Calculated properties

Ca2Mg3Y [P4/mmm], Zn substituting for Mg (14-fold site), 1 in 12
functional: vdW-DF-cx
density of states within about 0.4 eV of the Fermi energy: 0.900 states/eV per atom